Simulation summary

We ran PET-MAD-S 1.6 (machine-learned potential) on Cs₂Os₄O₁₁N in C2 (mid pair) (remark: doubtful) and found that its pair interaction energy E_int (negative values indicate attraction) is -0.001 eV.
When Li₂₁Al₂Ga₁₂ in P1̄ (closely spaced dopants) is calculated with PET-MAD-S 1.6 (machine-learned potential), the pair interaction energy E_int (negative values indicate attraction) is 0.019 eV.